Simulation summary

Within transition-state theory on HSE06-D3(BJ)//r2SCAN+rVV10, the reaction O-H* + SiMe3(NHSiMe3) → O-SiMe3* + SiMe3(NH2) (SiMe3(NHSiMe3) = hexamethyldisilazane) on a-SiO2 (4.1 OH/nm²) (1.45 nm² cell, gas at 10 Pa) (remark: r2SCAN+rVV10 missed its lab check on sticking probabilities; one patch of a glass that a learned potential made; the reference surface relaxed to a lower form; the slab has a lower form) is found to have a log10(net TOF / s⁻¹) at 150 °C, without competing reactions of 2.7, a log10(net TOF / s⁻¹) at 250 °C, without competing reactions of 1.7, a log10(net TOF / s⁻¹) at 350 °C, without competing reactions of 0.9 and a log10(net TOF / s⁻¹) at 450 °C, without competing reactions of 0.3.